Compound & Space group & System & Method & Remark & Result \\
\hline
tetragonal FeNi9Pd2 & P4/mmm & - & r2SCAN+rVV10 & - & DOS within ~0.4 eV of E_F 0.937 states/eV per atom; spin polarization near the Fermi level -69.82 %; maximum spin magnetic moment on a single atom 3.134 μB \\
trigonal Pt2Se5Te3V2 & P3m1 & with the lattice vectors of Ta2Pt2Se5Te3 & rVV10+SOC & doubtful: the average over energy may be far from the value at the Fermi level itself, and can even change the other way & DOS within ~0.4 eV of E_F 0.589 states/eV per atom \\